According to GGA-PBEsol, Zn on Al's site at the 1/2⟨110⟩ edge dislocation in Al (Fm-3m) (Burgers vector 1/2⟨110⟩, line along ⟨112⟩, glide plane (111), one defect per 9.8 Å of line) has a distance between Zn and its closest neighboring atom at the core of 2.64 Å, a q_Löwdin(Zn) at the dislocation core of 1.24 e, a distance from the dislocation core center to the most stable site of 3.4 Å and an excess Voronoi volume of the lowest-energy site, evaluated in the undecorated dislocation core of -2.0 %.
At the r²SCAN level, interstitial Zn in amorphous In₂O₃ (for q = +2, averaged over cells with only the lowest-energy site of each counted) (remark: this method missed its lab check; a learned potential made the glass) shows a shortest Zn–X distance (X = any atom) of 1.94 Å.